Simulation summary

Compound; Symmetry; Case; Method; Remark; Result
Pb2HfSnO6 (lead hafnium tin oxide); R3; aluminum incorporated on the lead sublattice (site 1 of 2), 1 out of 6; vdW-DF-cx; -; "net spin moment of the cell 1 μB; largest spin moment on one atom 0.323 μB"
TeI4; P-1; selenium incorporated on the iodine sublattice (1-fold site), 1 out of 24; HSE06+D3(BJ); doubtful; net spin moment of the cell 1 μB
Na2CdMnCl6 (sodium cadmium manganese chloride); R3; neutral native manganese interstitial, supercell size: 30 atoms; DFT (PBEsol); -; "net spin moment of the cell 20 μB; largest spin moment on one atom 4.389 μB"
W3Se2Te4; P-6m2; I substituting for Se, 1 in 8; HSEsol; doubtful; "net spin moment of the cell 0.500 μB; largest spin moment on one atom 0.181 μB"
PtN2 (platinum nitride); Pa-3; germanium incorporated on the nitrogen sublattice, 1 out of 16; DFT (r2SCAN); doubtful: the moment doesn't fit the electron count, so bands are partly filled on this k-mesh; "net spin moment of the cell 0.718 μB; largest spin moment on one atom 0.187 μB"
TiO2-II; Pbcn; Ag substituting for Ti, 25% Ag; WC; doubtful: the moment doesn't fit the electron count, so bands are partly filled on this k-mesh; "net spin moment of the cell 0.779 μB; largest spin moment on one atom 0.232 μB"
AgNCO; P2_1/m; selenium incorporated on the silver sublattice, 1 out of 8; r2SCAN+rVV10; -; "net spin moment of the cell 1 μB; largest spin moment on one atom 0.332 μB"
Cu2HgO4 (copper mercury oxide); I4_1/a; silver incorporated on the mercury sublattice, 1 out of 4; DFT (PBEsol); -; "net spin moment of the cell 0.999 μB; largest spin moment on one atom 0.283 μB"